Calculated properties

| Crystal | Space group | Theory | Remark | Energy of mixing from Hf2Pb and Hf2Al in the I4/mcm structure [meV/atom] |
|---|---|---|---|---|
| Hf4AlPb | I422 | r²SCAN | doubtful | -25.03 |